reduced-density amorphous InGaZnO4 (ρ = 4.75 g cm⁻³), O atom (bonded to 2 In and 1 Zn; 2.74 Å from the defect) at an O vacancy holding one H (charge +1; as H on metal; the missing O was bonded to 2 In and 1 Zn; nearest metals In at 1.7 Å, In at 2.4 Å, Ga at 3.1 Å, Zn at 3.3 Å and In at 3.6 Å) by HSE06 on r²SCAN geometries (remark: such values missed their lab check; a learned potential made the glass) → ¹⁷O quadrupole coupling constant (C_Q) 5.33 MHz
Ga2O3 (amorphous), O atom (bonded to 3 Ga; to 4 Ga without the defect; 2.54 Å from the defect) at an O vacancy (charge 0; the missing O was bonded to 3 Ga; nearest metals Ga at 1.5 Å, Ga at 1.6 Å, Ga at 2.2 Å, Ga at 3.4 Å and Ga at 3.5 Å) by HSE06 on r²SCAN geometries (remark: such values missed their lab check; a learned potential made the glass) → ¹⁷O quadrupole coupling constant (C_Q) 4.98 MHz
amorphous InGaZnO_x (In/Ga/Zn molar ratio 1/1/2), O atom (bonded to 1 Ga and 3 Zn at 1.87 to 2.23 Å), defect-free, melt-quenched sample 3 by LAK on r²SCAN geometries (remark: such values missed their lab check; a learned potential made the glass) → ¹⁷O quadrupole coupling constant (C_Q) 2.87 MHz
non-crystalline In-Ga oxide of metal composition In:Ga = 3:1, O atom (bonded to 2 In and 1 Ga; 2.69 Å from the defect) at an O vacancy (charge +2; the missing O was bonded to 3 In and 1 Ga; nearest metals In at 2.4 Å, In at 2.4 Å, In at 2.7 Å, Ga at 3.0 Å and Ga at 3.5 Å) by r2SCAN (remark: such values missed their lab check; a learned potential made the glass; includes a lasting rearrangement of the glass) → ¹⁷O quadrupole coupling constant (C_Q) 5.45 MHz, ηQ 0.88
amorphous In-Ga-Zn oxide (In:Ga:Zn = 2:1:2), O atom (bonded to 2 In, 1 Ga and 1 Zn; 3.54 Å from the defect) at an O vacancy holding two H (charge +2; as one H on metal and a hydroxyl; the missing O was bonded to 2 In and 2 Zn; nearest metals In at 2.2 Å, In at 2.6 Å, Zn at 2.7 Å, Zn at 3.0 Å and In at 3.8 Å) by r2SCAN (remark: such values missed their lab check; a learned potential made the glass; the structure isn't a minimum in HSE06) → ¹⁷O quadrupole coupling constant (C_Q) -1.56 MHz, ηQ 0.65
amorphous InGaZnO_x (In/Ga/Zn molar ratio 1/3/6), O atom (bonded to 1 In, 1 Ga and 2 Zn; 3.52 Å from the defect) at interstitial H (charge -1; as a hydroxyl; nearest metals Ga at 2.4 Å, Zn at 2.6 Å, In at 2.7 Å, In at 2.7 Å and Zn at 3.0 Å) by LAK on r²SCAN geometries (remark: such values missed their lab check; a learned potential made the glass; metals trap two of the electrons, and in HSE06 such forms are almost never as stable as charge +1; the sign means little, as η is near 1) → ¹⁷O quadrupole coupling constant (C_Q) 3.64 MHz
amorphous In-Ga-Zn oxide (In:Ga:Zn = 1:3:2), O atom (bonded to 1 In, 1 Ga and 1 Zn; 3.19 Å from the defect) at an O vacancy (charge 0; the missing O was bonded to 1 In and 2 Ga; nearest metals Ga at 1.5 Å, Ga at 1.6 Å, In at 2.7 Å, Zn at 3.3 Å and In at 3.5 Å) by r2SCAN (remark: such values missed their lab check; a learned potential made the glass) → ¹⁷O quadrupole coupling constant (C_Q) 5.43 MHz, ηQ 0.23
amorphous InGaZnO_x (In/Ga/Zn molar ratio 3/1/2), O atom (bonded to 2 In, 1 Ga and 1 Zn at 1.87 to 2.45 Å), defect-free, melt-quenched sample 7 by r2SCAN (remark: such values missed their lab check; a learned potential made the glass) → ¹⁷O quadrupole coupling constant (C_Q) -2.97 MHz, ηQ 0.49
amorphous InGaZnO_x (In/Ga/Zn molar ratio 1/2/1), O atom (bonded to 3 Ga at 1.84 to 1.93 Å) (the lower in coupling of 2 such), defect-free, melt-quenched sample 3 by r2SCAN (remark: such values missed their lab check; a learned potential made the glass) → ¹⁷O quadrupole coupling constant (C_Q) 4.53 MHz, ηQ 0.41
amorphous InGaZnO_x (In/Ga/Zn molar ratio 2/1/3), O atom (bonded to 1 In, 1 Ga and 2 Zn; 3.01 Å from the defect) at an O vacancy (charge +2; the missing O was bonded to 2 In, 1 Ga and 1 Zn; nearest metals In at 2.4 Å, In at 2.5 Å, Zn at 2.6 Å, Ga at 2.8 Å and Zn at 2.9 Å) by HSE06 on r²SCAN geometries (remark: such values missed their lab check; a learned potential made the glass; the sign means little, as η is near 1) → ¹⁷O quadrupole coupling constant (C_Q) -1.54 MHz
amorphous InGaZnO_x (In/Ga/Zn molar ratio 4/2/3), O atom (bonded to 3 In at 2.05 to 2.12 Å), defect-free, melt-quenched sample 6 by LAK on r²SCAN geometries (remark: such values missed their lab check; a learned potential made the glass) → ¹⁷O quadrupole coupling constant (C_Q) 5.83 MHz
amorphous InGaZnO_x (In/Ga/Zn molar ratio 5/1/6), O atom (bonded to 2 In and 2 Zn at 1.88 to 2.20 Å), defect-free, melt-quenched sample 1 by LAK on r²SCAN geometries (remark: such values missed their lab check; a learned potential made the glass; the sign means little, as η is near 1) → ¹⁷O quadrupole coupling constant (C_Q) 1.99 MHz